{"compound": "Sr3Pt7Zn2", "space_group": "C2/m", "method": "AM05", "density of states N(E) averaged over approximately EF ± 0.4 eV [states/eV per atom]": 0.454}